First-principles data

formula & symmetry & case & functional & strain energy [meV atom⁻¹] & average in-plane normal stress (+ tensile, − compressive) [GPa] \\
\hline
ScZnAlO4 & R3m & +2% biaxial strain in the (0001) plane & GGA-PBEsol & 7.509 & 5.606 \\
As2Se3 & C2/m, No. 12 & (100) plane strained biaxially by +2%, remaining dimensions unchanged & PET-OMat-S+D3(BJ) (machine-learned potential) & 5.669 & 1.851 \\